With optB86b-vdW, we obtain for a (100) film of TaGa2Al (about 8 Å thick, with Tl for the outermost Al) a theoretical band gap of 0.00 eV.